With r²SCAN, we obtain for a (100) slab of CaRuO$_3$ (calcium ruthenium trioxide) [Pnma, no. 62] (film 8.3 angstroms in thickness) a surface energy per unit area of 1.44 J m-2.
With GGA-PBEsol, we obtain for a (010) slab of SnS (tin monosulfide) [Pnma, no. 62] (film 4.0 angstroms in thickness) a valence band maximum below the vacuum level of 5.17 eV. In experiments on SnS (Pnma), the ionisation energy is 4.71 eV (single crystal, 300 K, XPS).
With GGA-PBEsol, we obtain for delta1-molybdenum mononitride a D(E) averaged from about 0.2 eV below to about 0.2 eV above E$_F$ of 0.530 states/eV per atom and an average band velocity magnitude at E$_F$ of 6.413 10⁵ m/s.
Calculations on Cu incorporated on the Co sublattice in lithium cobalt chloride (Li$_2$CoCl$_4$) [Cmmm, no. 65] (1/4 substitution) with GGA-PBE yield a cell spin magnetic moment of 10 μB and a highest spin magnetic moment among all atomic sites of 2.520 μB.
With GGA-PBEsol, we obtain for N substituting for C in Ti2C [I41/amd] (1 in 8) a D(E) averaged from about 0.4 eV below to about 0.4 eV above E$_F$ of 0.523 states/eV per atom.
Calculations on a (010) slab of Mo$_2$AsP [Pmc2$_1$, no. 26] (film 6.4 angstroms in thickness) with GGA-PBE yield a surface energy per unit area of 2.16 J m-2.
With MACE-MPA-0 (machine-learned potential), we obtain for a (110) slab of intermetallic TaNbRu$_2$ [P4/mmm, no. 123] (film 8.7 angstroms in thickness) a surface energy per unit area of 2.16 J m-2.
With GGA-PBEsol, we obtain for the (110) surface of B2 ScAl [Pm-3m] (11.8 Å film) a work function Φ of 3.83 eV.